Calculated properties

Crystal & Symmetry & Case & Method & Remark & Result \\
\hline
reaction cyclo[C(CH$_2$)CCCHCH]* → cyclo[C(CH)CCCHCH]* + H* on Al-terminated D023-ZrAl$_3$(110) & - & - & rev-vdW-DF2 & not checked against measurements & reaction energy with each species adsorbed separately 0.18 eV \\
W(110) + 0.5 ML O (3-fold hollow, 2×1) & - & recoil ejection of W from the surface, one trajectory following a 14.23 eV push of W directly away from the surface along its normal, 10 W-W and 2 W-O bonds holding it, 1.14 Å beneath the uppermost atom, 1.13 nm² cell at 0 K & r²SCAN molecular dynamics & - & force on W at 14.84 fs (positive back toward the surface) 5.45 eV/Å; force on W at 27.92 fs (positive back toward the surface) 3.11 eV/Å; force on W at 44.95 fs (positive back toward the surface) 2.90 eV/Å; force on W at 62.92 fs (positive back toward the surface) 3.74 eV/Å; force on W at 80.92 fs (positive back toward the surface) 3.89 eV/Å; force on W at 104.92 fs (positive back toward the surface) 4.11 eV/Å \\
Si$_{0.5}$Ge$_{0.5}$(100)(2×1) with two H per dimer (one on each atom) & - & etch step (*Ge)(*Si)Ge(OH)2 + H2O(g) + H2O(g) → (*Ge)Ge(OH)3 + *SiH + H2O(g) (H2O breaking the Ge-Si back bond, with a second H2O as the proton's relay; once the site has reacted with 1 H2O), at the Ge initially bonded to O at 1.79 and 1.80 Å, Si at 2.40 Å and Ge at 2.44 Å, breaking its 2.40 Å bond, 1.22 nm² cell & r²SCAN+rVV10 & one random arrangement of the alloy & d(Ge–O) of the new bond in the product 1.79 Å; d(Si–H) of the new bond in the product 1.49 Å \\
AlH$_3$Cl* → AlH$_2$Cl* + H* on Al/Cu-terminated η2-CuAl(001) (axes b < c < a) & - & - & harmonic transition-state theory on r²SCAN+rVV10//rev-vdW-DF2 & the same calculation in rev-vdW-DF2 missed its lab check on barriers & log10 of the forward rate coefficient in s⁻¹ at 200 °C 6.4; log10 of the forward rate coefficient in s⁻¹ at 300 °C 7.6; log10 of the forward rate coefficient in s⁻¹ at 400 °C 8.3; log10 of the site-normalized backward rate constant in s⁻¹ at unit coverages, 300 °C 10.0 \\
the reaction CHCCHC* → CCHC* + CH* on Ir(111) precovered with 5.8 O per nm² & - & 1.03 nm² cell & harmonic transition-state theory on RPBE//rev-vdW-DF2 & the barrier may be too high, as the path starts above the reactants' lowest state; the layer rearranges into a higher form than its reference, and a lower one may exist & log10 of the forward rate coefficient in s⁻¹ at 200 °C -4.7; log10 of the forward rate coefficient in s⁻¹ at 300 °C -1.6; log10 of the forward rate coefficient in s⁻¹ at 400 °C 0.5; log10 of the site-normalized backward rate constant in s⁻¹ at unit coverages, 300 °C -0.8 \\
amorphous ternary oxide containing indium and zinc in a mole ratio of 5 to 1 & - & O atom (bonded to 3 In and 1 Zn; 2.25 Å from the defect) at interstitial H (charge -1; as H on metal; nearest metals In at 1.7 Å, In at 2.5 Å, In at 3.1 Å, In at 3.3 Å and In at 3.4 Å) & HSE06 on r²SCAN geometries & such values missed their lab check; a learned potential made the glass; usually not the lowest form at this charge; includes a lasting rearrangement of the glass & ¹⁷O QCC (C_Q) 4.06 MHz \\
gas-phase reaction IrHF$_5$ + H$_2$ → IrH$_2$F$_4$ + HF & - & - & ωB97M-V//ωB97X-D3(BJ) & - & Eckart tunneling factor at the highest transition state (100 °C, doublet path) 22; Eckart tunneling factor at the highest transition state (200 °C, doublet path) 4.4; Eckart tunneling factor at the highest transition state (300 °C, doublet path) 2.5; Eckart tunneling factor at the highest transition state (400 °C, doublet path) 1.9 \\
fcc Cu(111)/Cu(111) interface with 28.6 × 10¹⁴ O atoms/cm² between the two sides & - & bottom to top, close-packed rows parallel, leads twinned & PBEsol + Landauer transport & the same calculation in r2SCAN missed its lab check on sharp joins of pure metals; an idealized interface; a lower structure may exist & specific resistance 53.6 fΩ m²; average probability of electron reflection 98.4 %; Landauer conductance per unit cross-sectional area 0.01837 ×10¹⁵ S/m² \\
bare, unpassivated ($\bar{1}$11) surface of the monoclinic polymorph of HfO$_2$ & - & surface O atom (bonded to 2 Hf, and to Co of the adsorbate; 0.1 Å above the adsorbate-free surface's top heavy atom) beside reacted dicobalt hexacarbonyl tert-butylacetylene (rearranged), areal coverage of 0.76 per square nanometer & r²SCAN on r²SCAN+rVV10 geometries & other products may be lower; less sure, as electrons probably drifted into a level that the hole pulls down & final-state Bader charge of O, including the core-hole charge -0.78 e \\
EtCpH adsorbed on Al/Ru-terminated RuAl(110) & - & EtCpH: 1-ethylcyclopentadiene & rev-vdW-DF2 & - & ΔZPE_ads -0.01 eV; q$_{Bader}$(ads) -0.56 e; adsorption-induced work function shift Δφ for a surface area of 1.01 nm² per adsorbate -0.81 eV; highest harmonic vibrational frequency of the adsorbate 3066 cm⁻¹ \\
rutile SnO$_2$ & - & substitutional N on the O site neighboring substitutional Zn on the Sn site, charge +2, spin 1/2, about C1 symmetry, nucleus: Sn with 6 O at 2.02 to 2.14 Å, 3.18 Å from the atom with the most spin & r²SCAN on HSE06 geometries & the isotropic part lacks core polarization & a$_{iso}$(¹¹⁹Sn) 58.8 MHz; anisotropic ¹¹⁹Sn hyperfine coupling constant b (A∥ = a + 2b) 1.82 MHz \\
gaseous P(SH) & - & name: (sulfanyl)phosphorus & binary-encounter-Bethe (BEB) theory on G0W0 levels//ωB97X-D3(BJ) & this method missed its lab check; a ground state's spin is unsure & maximum total electron-impact ionization cross section 8.29 Å² \\
Hf$_{0.5}$Zr$_{0.5}$O$_2$, orthorhombic Pbca, antipolar, V_O site fraction 1.56%, uncompensated & - & in-plane lattice fixed to the polar phase's (001) plane at 0% biaxial strain, most stable orientation of this phase, one Hf$_{16}$Zr$_{16}$O$_{63}$ special quasirandom structure & r²SCAN+rVV10 & - & average volume per cation 33.16 Å3; mean in-plane stress (tensile positive) -0.3 GPa \\
wurtzite GaN alloyed with Mg and Hf at 16.7% and 16.7% of the cation sites, respectively & - & (0001) thin film, in-plane biaxial strain +2%, one Ga$_{32}$Mg$_8$Hf$_8$N$_{48}$ quasirandom supercell, homogeneous ferroelectric switching along the path through the planar h-BN-like configuration & r²SCAN+rVV10 & - & volume per cation at the transition state 22.88 Å3; c/a ratio at the saddle point 1.413; calculated bandgap energy (at the transition state) 1.90 eV \\
In-Ga-Zn oxide (amorphous, 3:2:1 metal atomic ratio) & - & O atom (neighbours Ga at 1.85 Å (which has 4 O), In at 2.15 Å (5 O), In at 2.28 Å (6 O)), non-defective cell, melt-quench realization 6, spectrum broadened by 1 eV, photon energies calibrated using the experimental ZnO peak & r²SCAN with a full core hole & such values missed their lab check; a learned potential made the glass & O K-edge absorption onset at a cross section of 0.25 Mb 531.63 eV; O K-edge XAS centroid (528–548 eV) 538.23 eV; O K-edge XAS peak position (1st of 2 peaks) 533.3 eV; energy position of oxygen K-edge XANES peak 2 of 2 536.5 eV \\
In-Ga-Zn oxide (amorphous, 1:2:1 metal atomic ratio) & - & O atom (neighbours Ga at 1.83 Å (which has 4 O), Zn at 1.97 Å (5 O), In at 2.05 Å (5 O); 3.6 Å from the defect) at an O vacancy (charge 0; the missing O was bonded to 2 Ga and 2 Zn; nearest metals Ga at 1.3 Å, Zn at 1.8 Å, Zn at 2.0 Å, Ga at 2.4 Å and Ga at 3.2 Å), broadening width 1 eV, energies corrected to reproduce the experimental peak in ZnO & r²SCAN with half a core hole & not checked against measurements; a learned potential made the glass; includes a lasting rearrangement of the glass & oxygen K-edge photoabsorption cross section at peak 1 of 2 0.93 Mb; peak absorption cross section at the oxygen K edge (2nd peak out of 2) 1.29 Mb \\
diamond (C) & - & Mg substitutional, neutral charge state, spin magnetic moment 2 μ$_B$ & DFT (PBEsol) & rough, as its spin state depends on the k-points & minimum magnesium–carbon separation r$_{min}$ 1.83 Å; Mg–C distance (2nd to 4th nearest C atoms) 1.86 Å \\
surface reaction (CH₃)₂NNH₂(ads) → N(CH₃)₂(ads) + NH₂(ads) on CH₂CHCHCH₂-covered Ru(0001) (2.0 CH₂CHCHCH₂ per nm²) & - & periodic surface cell of 1.02 square nanometres & rev-vdW-DF2 & this method missed its lab check on clean surfaces' barriers; any barrier to entering the layer is left out & transition-state energy referenced to the vapor-phase reactant -0.92 eV \\
θ-Al2O3 & C2/m & N on O's site next to N on O's site, in its lowest form at each charge & r2SCAN meta-GGA & the pair may not be bound; its two charges lie on unlike sites or axes; not checked against measurements & charge-state transition level (0/2-) referenced to the VBM 3.04 eV; pressure coefficient of the (0/-2) transition level relative to the valence band maximum 13 meV/GPa; pressure derivative of the (0/-2) level depth below the conduction-band minimum 32 meV/GPa \\
2-atom Co cluster on the bare, p(2×2)-reconstructed Ge(100) surface with buckled dimers & - & best structure found, including reacted configurations & r²SCAN+rVV10 & this method missed its lab check; may include a change of the surface itself; an atom lies within the surface; it reacts with the surface, and a lower structure may well be missing & binding energy per atom relative to isolated adatoms (positive = bound) -0.32 eV \\
the reaction CH3OH* → CH2OH* + H* on Rh(211) precovered with 5.6 Cl per nm² & - & 1.07 nm² cell & optB88-vdW//rev-vdW-DF2 & the same calculation in rev-vdW-DF2 missed its lab check on clean surfaces' barriers; the barrier may be too high, as the path starts above the reactants' lowest state; any barrier to entering the layer is left out & transition-state energy referenced to the vapor-phase reactant 0.07 eV \\
amorphous ternary oxide containing indium and gallium in a mole ratio of 3 to 1 & - & O atom (bonded to 3 In and 1 Ga at 2.05 to 2.16 Å), no defects, quench #6 & HSE06 on r²SCAN geometries & such values missed their lab check; a learned potential made the glass & ¹⁷O QCC (C_Q) -1.87 MHz \\
Si3N4 & - & recoiling Si atom, β-Si3N4 structure, bonded to 4 N, 182-atom cell at 0 K, kicked along [-0.54 0.06 0.49 -1], 34° from pointing at a bonded neighbour, on a line that passes 0.3 Å from the Si atom 3.0 Å ahead & r²SCAN molecular dynamics & - & peak displacement of the struck atom (42.8 eV recoil) 2.19 Å; peak displacement of the struck atom (51.4 eV recoil) 2.74 Å; peak displacement of the struck atom (56.3 eV recoil) 3.02 Å; peak displacement of the struck atom (61.6 eV recoil) 3.28 Å; peak displacement of the struck atom (67.5 eV recoil) 3.38 Å; peak displacement of the struck atom (74 eV recoil) 3.43 Å \\
HCHO* → HCO* + H* on Mo(110) precovered with 2.9 (CH$_3$)$_3$CN/nm² & - & supercell area of 1.75 nm² & optB88-vdW//rev-vdW-DF2 & the same calculation in rev-vdW-DF2 missed its lab check on clean surfaces' barriers; the clean surface's cell may differ in width & ΔΔE_TS (covered − clean, each vs. gas phase) 0.16 eV \\
amorphous ternary oxide containing indium and gallium in a mole ratio of 2 to 1 & - & O atom (bonded to 3 In and 1 Ga; 2.35 Å from the defect) at an O vacancy holding two H (charge +2; as one H on metal and a hydroxyl; the missing O was bonded to 1 In and 2 Ga; nearest metals Ga at 2.0 Å, Ga at 2.1 Å, In at 2.4 Å, In at 3.0 Å and Ga at 3.7 Å) & HSE06 on r²SCAN geometries & such values missed their lab check; a learned potential made the glass & ¹⁷O QCC (C_Q) 3.63 MHz \\
Ga vacancy near the interface of SiO$_2$ on the polar faces of GaN & - & in GaN, 3.9 Å from interface 2 (GaN (000$\bar{1}$), N face, against SiO$_2$), 4 N neighbours & r2SCAN meta-GGA & one site in one model; the defect moves or rebonds away from this site; not converged with the cell's size; the same calculation in HSE06 missed its lab check & effective correlation energy U (negative for negative-U behavior), charge state +1 -0.49 eV \\
In-Ga-Zn oxide (amorphous, 10:1:1 metal atomic ratio) & - & In atom (bonded to 5 O; to 6 O without the defect; 2.35 Å from the defect) at an O vacancy (charge +2; the missing O was bonded to 2 In and 2 Zn; nearest metals Zn at 2.2 Å, In at 2.3 Å, In at 2.5 Å, Zn at 2.5 Å and In at 3.4 Å) & LAK on r²SCAN geometries & such values missed their lab check, which had only other elements; a learned potential made the glass & ¹¹⁵In quadrupolar coupling constant C_Q 242 MHz \\
shorted ferroelectric capacitor with P4mm PbZr$_{0.5}$Ti$_{0.5}$O$_3$(001) meeting the terminal Ni plane of NiAl(001) at both interfaces & - & 17 cation planes thick, ending in (Zr,Ti)O2, ordered alloy, CsCl-type NiAl strained to fit the film, abrupt single-domain model, at the interface that the polarization points away from & r²SCAN+rVV10 & not checked against measurements & area-normalised count of contacts from film oxygen to electrode nickel 12.6 per nm²; minimum d(O–Ni) across the interface (film O, electrode Ni) 1.88 Å; average O(film)–Ni(electrode) bond length 1.88 Å; area-normalised count of contacts from film zirconium to electrode nickel 12.6 per nm²; minimum d(Zr–Ni) across the interface (film Zr, electrode Ni) 2.95 Å; average Zr(film)–Ni(electrode) bond length 2.95 Å \\
c-Si & - & In substitutional neighboring Ni in an interstitial position, charge 0, spin 1/2, about Cs symmetry, nucleus: Si with 4 Si at 2.33 to 2.36 Å, 4.47 Å from the atom with the most spin, mean of 2 alike & DD-PBE0 on HSE06 geometries & - & net unpaired spin inside the atomic Voronoi polyhedron 0.022 electrons \\
In vacancy in the interface region of Al$_2$O$_3$ on In-terminated InP(001) & - & distance into InP from interface 1 of 0.2 Å, interface 1 being the upper (001) face of InP with cation termination, against Al$_2$O$_3$, neighbours 3 O + 2 P & HISS & one site in one model; a metastable level in HSE06; includes a wider rearrangement of the stack; not converged with the cell's size; the same calculation in HSE06 missed its lab check & defect transition level (0/-1) above E$_V$ of InP 1.35 eV \\
indium aluminum phosphide (InAl$_3$P$_4$) & P$\bar{4}$3m & Pd in an interstitial position, atomically ordered alloy, growth limit most favourable to defect formation, palladium chemical potential of -0.79 eV measured from the element & r²SCAN with HSE06 band edges & a lower state may be missing; not checked against measurements & E$_{form}$ at the VBM (q = +2) 1.32 eV; E$_{form}$ at the VBM (q = +1) 1.21 eV; E$_{form}$ at the VBM (q = 0) 1.50 eV; formation energy ΔE$_f$ with the Fermi level at the center of the bandgap 1.50 eV \\
Zr-substituted rutile GeO$_2$ (P42/mnm) ([Zr] = 2.2×10²¹ cm⁻³, 6.25% of Ge sites) & - & periodic dopants in charge state q = 0, undoped lattice parameters from r2SCAN, w/o SOC & HSE06 on r²SCAN geometries & not checked against measurements & shift of the valence band maximum on doping, referenced to the host atomic cores -0.007 eV; spectral weight retained by the valence band edge 98 %; zirconium character of the valence band edge 0.1 %; ΔE$_{CBM}$ (doped minus undoped, host cores aligned) 0.327 eV; spectral weight retained by the conduction band edge 88 %; Zr character of the CBM 0.5 % \\